Calculated properties

Task: estimate the r²SCAN result for Zr5Al3C (P6_3/mcm, hexagonal).
Answer: bulk modulus K 109 GPa

Task: estimate the r2SCAN+rVV10 result for Cs3AuO2 (P2_1/c, monoclinic).
Answer: shortest Au–O distance 2.00 Å and shortest Cs–O distance 2.76 Å

Task: estimate the r²SCAN result for ErPdCu4 (F-43m, cubic).
Answer: G 47.6 GPa, Young modulus 128 GPa, Poisson ratio (ν) 0.35, density ρ 10.4 g/cm^3, incompressibility K 138 GPa and universal anisotropy index A^U 0.00

Q: What does r²SCAN give for Zr6CrBi2 (P-62m)?
A: The heat of formation is -0.28 eV per atom.

Q: What does r2SCAN+rVV10 give for CsScP2Se3S4 (C2, monoclinic)?
A: The n(S 3p) per atom summed over filled states is 4.6 and the band center ε_3p − E_VBM of occupied S states is -2.14 eV.

Task: estimate the r2SCAN + SOC result for Tl2PtTe3O12 (R-3m, rhombohedral).
Answer: spin splitting of the valence band 0.00 meV, spin-splitting parameter α of the valence band 0.00 eV Å, conduction-band spin splitting 0.00 meV and conduction-band spin-splitting constant α 0.00 eV Å

Q: What does r²SCAN give for Ga7BN8 (Cm, monoclinic)?
A: The bulk modulus K is 209 GPa.

Q: What does r²SCAN give for Ba2MnPt3Sn4 (P-4m2)?
A: The magnetization is 0.18 T and the spin polarization of the density of states at the Fermi level is 5 %.

Task: estimate the r²SCAN result for ZrCuZn3 (P21/m).
Answer: volume-specific absorption cross-section σ_abs/V of a small sphere in H₂O (400–700 nm) 16 μm²/μm³ and volume-specific absorption cross-section σ_abs/V of a small sphere in H₂O (700–1350 nm) 5.2 μm²/μm³

Q: What does r²SCAN give for La3Ni2Si3 (Cmcm, orthorhombic)?
A: The G is 38.6 GPa, the Young modulus is 99.8 GPa, the Poisson ratio (ν) is 0.29, the density ρ is 5.86 g/cm^3, the incompressibility K is 80.6 GPa and the universal anisotropy index A^U is 0.14.

Q: What does r2SCAN+U give for ErCrO4 (I4122)?
A: The hole effective mass in the ab plane is 8.7 m_0 and the hole effective mass along the c axis is 2.6 m_0.

Q: What does r2SCAN+rVV10 give for Rb2OsBr4F2 (C2/m, monoclinic)?
A: The heat of formation is -1.57 eV per atom.